According to DFT-r2SCAN, nitrogen on the oxygen site (site 1 of 4) in ordered CuGa0.75Al0.25O2 (space group P-3m1) (x_N = 3.12%) has an a of 2.940 Å, a c lattice constant of 22.78 Å, an average nearest-neighbor distance at the 4-coordinate dopant site of 1.902 Å and a relative change in volume per atom of 0.197 %.